low-density non-crystalline InGaZnO<sub>4</sub> (mass density 5.24 g/cm³), Zn atom (neighbours O at 1.81, 1.83 and 2.02 Å; nearest metal Ga at 3.02 Å; 2.45 Å from the defect) at an O vacancy (charge +1; the missing O was bonded to 1 Ga and 3 Zn; nearest metals Ga at 1.8 Å, Zn at 2.5 Å, Zn at 2.5 Å, Zn at 2.7 Å and Zn at 3.7 Å) / r²SCAN (remark: not checked against measurements; a learned potential made the glass; the isotropic part lacks core polarization; this form is never the stable one in HSE06) / ⁶⁷Zn isotropic hyperfine parameter A<sub>iso</sub>: -6.1 MHz / smallest-magnitude ⁶⁷Zn A-tensor principal component: -2.6 MHz / intermediate-magnitude principal component of the zinc-67 hyperfine interaction: -6.3 MHz / largest-magnitude principal component of the zinc-67 hyperfine interaction: -9.4 MHz